Calculated properties

With LAK on r²SCAN geometries, we obtain for Sb-site-doped AlSb (F-43m) with 2.7×10²⁰ Si atoms per cm³ (1.56% of that sublattice) (ordered doping with neutral centers, lattice parameters constrained to undoped r2SCAN+rVV10 values, excluding spin-orbit coupling) (remark: not checked against measurements) a depth of the Fermi level below the VBM of 0.113 eV and a depth of the Fermi level below the CBM of 1.741 eV.
Calculations on the reaction Ga-O + CH3OH → Ga-OCH3 + H-O of one molecule with one Ga-O bond in amorphous InGaZnO4 (at one 1.86 Å bond picked as typical, with the attacked Ga bonded to 5 O, and the leaving O to 2 Ga, 1 In and 1 Zn at angles of 91°, 100° and 158° to the bond) with PBE0-D3(BJ) on r²SCAN+rVV10 geometries (remark: barely checked against measurements; a learned potential made the glass; other bonds change too; probably about 0.2 eV too low, to judge by coupled cluster on molecules; the search is unsure in glasses with a metal; the attacked bond doesn't fully break) yield an activation barrier ΔE‡ referenced to the molecule's most stable precursor state at the bond of 0.68 eV.
With DD-PBE0, we obtain for a-In-W-O (In:W = 5:1) containing an H_i defect (N = 165 atoms, sample 2, E_F − E_CBM = 0, with respect to ½H2) (remark: a learned potential made the glass; not checked against measurements; includes a lasting rearrangement of the glass) a minimum formation energy across sites in the -1 charge state (O–H configuration with two electrons trapped nearby) of -0.71 eV.
Calculations on the aqueous cleavage of the Si-O bond of Si(CH3)(OH)2-OSiH3 (a cluster model of a low-k organosilicate) by HF (no further explicit waters, etchant at 1 mol/L, associative path) with ωB97M-V/SMD//B3LYP-D4 (remark: this method missed its lab check) yield an electronic energy ΔE of the prereaction complex referenced to the free reactants of -30.3 kJ mol⁻¹, a ΔE_elec of TS1 (Si–F formation, H transfer) vs. separated reactants of 54.2 kJ mol⁻¹, a ΔE_elec of the intermediate (adduct) vs. separated reactants of 6.6 kJ mol⁻¹, an electronic energy of TS2 (Si-O bond cleavage and H transfer) relative to the separated reactants of 58.5 kJ mol⁻¹ and a ΔE_el(separated reactants → product complex) of -46.6 kJ mol⁻¹.
Calculations on C2H2 adsorbed on Ni-terminated δ-Ni2Si(100) (axes b < a < c) precovered with 19.1 Si per nm² (1.05 nm² cell) with rev-vdW-DF2 (remark: the surface itself rearranges; the layer rearranges into a lower form than its reference; an adsorbed state may be short-lived) yield a net adsorbate charge (Bader partitioning of the electron density) of -1.36 e, a ΔΦ (after minus before adsorption) of -0.19 eV and a highest harmonic wavenumber of the adsorbate of 3023 cm⁻¹.
With HISS, we obtain for an arsenic-on-oxygen substitution (AsO) in alpha-alumina (space group No. 167) (total magnetic moment 0 μB for q = +3 and 1 μB for q = +2, metastable configuration at q = +3) (remark: it has rearranged away from the named sites; one charge is never the lowest (negative U)) an offset ΔQ of the potential energy curve minima for charge states +3 and +2 of 3.81 amu^½ Å and a largest shift in atomic position between the relaxed +3 and +2 charge states of 0.36 Å.
Calculations on the dissociation of Ru(C6H6)(chd)* into Ru(C6H6)* and chd* on Ru(10-11) (chd: 1,3-cyclohexadiene) with rev-vdW-DF2 (remark: this method puts whole depositions too far uphill; an adsorbate's ring lies on the surface, and has nearly left its metal) yield an energy of reaction with all species adsorbed separately of -3.07 eV.
Calculations on a Zn atom (neighbours O at 1.97, 1.99 and 2.01 Å; H at 1.70 Å; nearest metal Zn at 2.60 Å; 1.7 Å from the defect) at an O vacancy with one H 4.8 Å away (charge -1; as H on metal; the missing O was bonded to 1 In and 2 Zn; the metals nearest to the vacant site are In at 1.4 Å, Zn at 2.0 Å, Zn at 2.5 Å, Zn at 3.1 Å and Zn at 3.3 Å) in a-InGaZnO (In:Ga:Zn = 1:1:2) with LAK ΔSCF on r²SCAN geometries (remark: not checked against measurements; a learned potential made the glass; metals trap two of the electrons, and in HSE06 such forms are almost never as stable as charge +1; without the cell's charged background, about 0.2 eV higher per unit of positive charge) yield a Zn 2p chemical shift in binding energy, referenced to the average of all Zn sites in the defect-free film of -0.04 eV.
Calculations on randomly distributed substitutional Ti on Mo sites in molybdenum (space group No. 229) (c = 6.0/100 per lattice site, no phonons, direction-averaged) with LDA + Kubo-Greenwood on PBEsol geometries yield a residual (zero-temperature) resistivity of 4.6 μΩ cm and a concentration-normalised residual resistivity of the defects of 0.77 μΩ cm per % of sites.
Calculations on strontium- and germanium-codoped wurtzite GaN, with 12.5% and 12.5% of cation sites occupied, respectively (no applied stress, one quasirandom Ga36Sr6Ge6N48 supercell, single-domain homogeneous reversal by way of the h-BN-type structure) with HSE06 on r²SCAN+rVV10 geometries (remark: not checked against measurements) yield an activation barrier for ferroelectric switching of 438.9 meV per formula unit.
Calculations on (001) cleavage through a layer of substitutional In on Si sites in molybdenum disilicide (space group No. 139) (C11b structure, 2.44 In per nm² or 1 per 4 primitive cells of the plane, charge-neutral cell, cleaved between atomic planes 1.33 Å apart, Si-terminated on both sides) with r2SCAN yield a normal traction T_n at rigid opening δ = 2.2 Å of 5.01 GPa.
With r²SCAN molecular dynamics, we obtain for a knocked-on oxygen atom in hafnium oxide (monoclinic baddeleyite, a < b < c, β = 99°, 3-fold coordinated by Hf, 192-atom cell at 0 K, recoil about 3° off [-100] and 59° from the nearest bond direction, path passing 1.0 Å from the Hf atom 3.4 Å ahead) (remark: the pseudopotentials are a few % off in the closest collision) a maximum kinetic energy of any atom other than the PKA at a recoil energy of 39.1 eV of 6.0 eV and a maximum kinetic energy of any atom other than the PKA at a recoil energy of 42.8 eV of 8.7 eV.
With PBEsol on HSE06 geometries, we obtain for the sulfur-zinc pair (SSi–ZnSi) in silicon-I (charge +1, spin 1/2, about Cs symmetry, nucleus: Si with 4 Si at 2.35 to 2.36 Å, 3.81 Å from the atom with the most spin, mean of 2 alike, the lower in isotropic coupling's size of 2 such) (remark: probably depends on the cell's size) a net unpaired spin inside the atomic Voronoi polyhedron of 0.013 electrons.
Calculations on a loss peak (mostly the O-H stretch of hydrogen-bonded OH2 bonded to Mg) in the infrared difference spectrum (after less before, reacting groups only, field normal to the surface, 20 cm-1 line width) of the step Mg-O-H* + Hf(NMe2)4 → Mg-O-Hf(NMe2)3* + HNMe2 (earlier: MgCp2 binds at O-H and loses Cp as CpH, then H2O replaces the grafted group's Cp with OH, releasing CpH) on Q³ α-cristobalite SiO2(101) surface (4.9 SiOH nm⁻²) (cell area 1.6 nm²) with r²SCAN+rVV10 (remark: not checked against measurements; other bonds also changed, which the equation doesn't show; the product may have lower forms) yield an IR intensity loss per cell (equivalent single line of the same peak height) of 200 km/mol.
Calculations on an O atom (neighbours Ga at 1.87 Å (which has 4 O), Ga at 1.95 Å (4 O), Zn at 2.07 Å (4 O), Zn at 2.16 Å (4 O); 2.89 Å from the defect) at an O vacancy (charge +2; the missing O was bonded to 3 Zn; nearest metals Zn at 2.1 Å, Zn at 2.7 Å, Zn at 2.7 Å, Ga at 3.2 Å and Zn at 3.3 Å) in a-Ga-Zn-O (cation ratio Ga:Zn = 1:2) with r²SCAN with half a core hole (remark: such values missed their lab check; a learned potential made the glass; includes a lasting rearrangement of the glass) yield an oxygen K-edge absorption threshold shift ΔE relative to the same atom in the absence of the defect of -0.29 eV and a ΔE_centroid (O K-edge XAS, relative to the same atom without the defect) of -0.24 eV.
With one-shot HSE06 on r²SCAN+rVV10 orbitals and geometries, we obtain for a polar o-phase (Pca21) Hf0.5Zr0.5O2 (100) film with 6 layers of metal ions and vacuum on both sides (polar axis c, Hf and Zr in alternate planes, 1×2 cell, bare, doped with 1 Ta for Hf and 1 N for O per 51 Å² cell, dopants in the middle layers) (remark: not checked against measurements; the doped film is only metastable; the k-mesh can miss a band edge) a vacuum level minus VBM at the face whose vacuum level was higher before doping of 8.26 eV, an ionization energy of the face with the lower pre-doping vacuum level of 8.16 eV, an electron affinity at the face with the higher vacuum level before doping of 3.15 eV, an E_A at the face with the lower vacuum level prior to doping of 3.06 eV and a calculated E_gap (counting any surface states) of 5.10 eV.
Calculations on an extra Fe atom in amorphous Al2O3 (mean over cells' lowest sites) with r2SCAN (remark: not checked against measurements; a learned potential made the glass) yield an ε(+3/+2) − E_v of 0.72 eV, an ε(+2/+1) − E_v of 3.02 eV, an ε(+1/0) − E_v of 3.68 eV and an ε(0/-1) − E_v of 3.74 eV.
With RPBE//rev-vdW-DF2, we obtain for the reaction Al(Me-amd)(CH3)* → Al(CH3)* + Me-amd* on Al-terminated NiAl(100) (Me-amd: N,N'-dimethylacetamidinate) an E_TS − E_IS, with the adsorbed reactant as initial state of 0.51 eV.
With rev-vdW-DF2, we obtain for an ordered monolayer of the sulfonic acid C4H10O3S (R-SO3H → RSO3* + ½ H2, R = butyl) on clean rhodium (111) surface (1-molecule cell, 3.22 molecules/nm²) (remark: this kind of calculation missed its lab check; such changes were mostly too negative) a ΔWF upon coating of -2.16 eV.
With rev-vdW-DF2, we obtain for RuCl2(CO)3 adsorbed on the C2H5-precovered Al-terminated RuAl(100) surface (3.7 C2H5/nm²) (surface cell area 1.07 nm²) (remark: the layer rearranges into a higher form than its reference, and a lower one may exist) a shortest adsorbate-to-substrate Ru–Al bond distance of 2.89 Å, a shortest adsorbate-to-substrate O–Al bond distance of 2.02 Å, a shortest adsorbate-to-substrate Cl–Al bond distance of 2.30 Å, a maximum Ru-C bond length within the adsorbate of 1.94 Å, a maximum C-O bond length within the adsorbate of 1.21 Å and a maximum Ru-Cl bond length within the adsorbate of 2.53 Å.
With rev-vdW-DF2//r²SCAN+rVV10, we obtain for the ligand transfer F* + Zn(CH3)2 → CH3* + ZnF(CH3), which hands CH3 to a top Ga atom (originally bonded to 3 F and 2 O) on fluorine-passivated β-Ga2O3(010) with 11.6 fluorine atoms per nm² (1.37 nm² surface cell) (remark: not checked against measurements; the surface is metastable, as it has a lower form) a reaction energy from the separated reactants to the adsorbed products, before desorption of -1.39 eV and a reaction energy with the surface in its lowest-energy configuration found, separated reactants to separated products of -0.37 eV.
Calculations on the etch step (*Ge)2(*GeH)GeH + HCl(g) → (*Ge)2GeHCl + *GeH2 (HCl breaking the Ge-Ge dimer bond) on Ge(100)-(2×1), with one H on each dimer atom (1.28 nm² cell) with HSE06-D3(BJ)//r²SCAN+rVV10 (remark: not checked against measurements) yield an energy change on adsorption of the intact reactant (negative if bound) of -0.25 eV.
With HSE06, we obtain for Pb on Nb's site in ferroelectric LiNbO3 (space group R3c) (remark: spin-orbit coupling matters here, and is left out; the host's gap is unsure; not checked against measurements) an ε(+1/-1) − E_v of 1.35 eV, an E_c − ε(+1/-1) of 3.78 eV, an ε(-1/-3) − E_v of 3.59 eV and an E_c − ε(-1/-3) of 1.54 eV.
Calculations on the lithium-nitrogen pair (LiMg–NO) in B1 magnesium oxide (charge +3, spin 1/2, about Cs symmetry, nucleus: Mg with 6 O at 2.03 to 2.38 Å, 3.3 Å from the atom with the most spin, mean of 2 alike) with PBEsol on HSE06 geometries (remark: the isotropic part lacks core polarization) yield a ²⁵Mg Fermi contact term a_iso of -0.53 MHz and an anisotropic ²⁵Mg hyperfine coupling constant b (A∥ = a + 2b) of -0.22 MHz.
Calculations on an O atom (bonded to 2 Ga and 1 Zn; 2.97 Å from the defect) at an O vacancy holding one H (charge -1; as H on metal; the missing O was bonded to 3 Ga; nearest metals Ga at 1.2 Å, Ga at 1.8 Å, Ga at 2.8 Å, Ga at 2.9 Å and Zn at 3.5 Å) in a-Ga-Zn-O (cation ratio Ga:Zn = 2:1) with HSE06 on r²SCAN geometries (remark: such values missed their lab check; a learned potential made the glass; metals trap two of the electrons; the sign means little, as η is near 1) yield a ¹⁷O quadrupole coupling C_Q (eQV_zz/h) of -3.95 MHz.
Calculations on Ge on La's site next to Si on La's site in hexagonal La2O3 (space group P-3m1) (charge +1, spin 1/2, about C1 symmetry, nucleus: O with 5 La at 2.42 to 2.81 Å, 3.3 Å from the atom with the most spin, mean of 2 alike) with r²SCAN on HSE06 geometries (remark: this charge is never the stable one) yield a ¹⁷O quadrupolar coupling constant C_Q of 1.06 MHz and a net unpaired spin inside the atomic Voronoi polyhedron of 0.033 electrons.
With r2SCAN, we obtain for an ordered alloy with cadmium at a site fraction x = 1/16 on the tungsten sublattice of tungsten (space group No. 229) (uncharged W15Cd ordered cell, symmetry Pm-3m, pulled along [100] under uniaxial stress) a transverse strain perpendicular to the loading direction and to [010] at 1% tensile strain of -0.3 %, a transverse strain perpendicular to the loading direction and to [010] at 2.5% tensile strain of -0.7 %, a transverse strain perpendicular to the loading direction and to [010] at 5% tensile strain of -1.4 %, a transverse strain perpendicular to the loading direction and to [010] at 7.5% tensile strain of -2.2 %, a transverse strain perpendicular to the loading direction and to [010] at 10% tensile strain of -3.1 % and a transverse strain perpendicular to the loading direction and to [010] at 12.5% tensile strain of -4.0 %.
Calculations on a technetium-on-indium substitution (TcIn) in bixbyite indium oxide (charge +2, spin 1, on the In site with 6 O at a mean 2.19 Å, about C2 symmetry, nucleus: In with 6 O at 2.12 to 2.31 Å, 3.38 Å from the atom with the most spin, mean of 2 alike) with r²SCAN on HSE06 geometries (remark: the isotropic part lacks core polarization) yield a ¹¹⁵In isotropic hyperfine constant of 84.3 MHz and a b(¹¹⁵In) (A∥ = a + 2b) of 2.88 MHz.
Calculations on the nitrogen-phosphorus pair (NO–PSi) in zircon (ZrSiO4) (charge -2, atom: Zr with 7 O at 2.05 to 2.44 Å and 1 N at 2.16 Å, 2.2 Å from the defect) with HSE06 ΔSCF on r²SCAN geometries (remark: such values missed their lab check, which had only other elements) yield a Zr 3d core-electron binding energy shift (ΔCEBE) relative to the pristine lattice of -1.52 eV.
Calculations on interstitial Ge near the interface of HfO2/SiO2 on Si0.75Ge0.25(001) strained to Si (7.0 Å into the Si0.75Ge0.25 from interface 4, the lower (001) face of Si0.75Ge0.25 against SiO2, bonded to 2 Ge + 4 Si at charge +2, bonded to 3 Si at charge -2) with TASK (remark: one site in one model; a metastable level in HSE06; the same calculation in HSE06 missed its lab check) yield an energy of the +2/+1 transition level relative to the valence-band edge of Si0.75Ge0.25 of 0.38 eV.
Calculations on interstitial H (charge +1; 1.3 Å into the amorphous SiO2 from the interface; nearest its centre are H at 0.0 Å, O at 1.0 Å and Si at 2.3 Å) in a stack of m-HfO2(001)/a-SiO2 heterostructure with PBEsol on HSE06 geometries (remark: atoms' shifts narrowly missed their lab check; one small model of the interface) yield an initial-state contribution to the defect-induced O 1s binding-energy shift of an atom 1.0 Å from the defect's center of 2.31 eV, an initial-state contribution to the defect-induced Si 2p binding-energy shift of an atom 2.3 Å from the defect's center of 0.95 eV, an initial-state O 1s core-electron binding energy shift (ΔCEBE) induced by the defect on one atom lying 2.7 Å from its centre, the lower in value of 2 classes at that radius of 0.39 eV, an initial-state O 1s core-level shift (CLS) in binding energy due to the defect for a single atom at 2.7 Å from its centre (higher in value of 2 inequivalent sites there) of 0.49 eV, an initial-state contribution to the defect-induced O 1s binding-energy shift of an atom 2.8 Å from the defect's center of 0.64 eV and an initial-state contribution to the defect-induced Hf 4f binding-energy shift of an atom 3.0 Å from the defect's center of 0.56 eV.
Calculations on a C atom (in CHO2; bonded to H and 2 O) of reacted HCOOH (split into CHO2 (on Ti) and H (on O)) on TiO2(110) (rutile, clean surface) (areal coverage of 0.87 per square nanometer) with HSE06 ΔSCF on r²SCAN+rVV10 geometries (remark: not checked against measurements; other products may be lower; less sure, as electrons probably drifted into a level that the hole pulls down) yield a ΔE_b(C 1s) relative to the C site with bonds to H and 2 O in an isolated HCOOH molecule of -1.03 eV.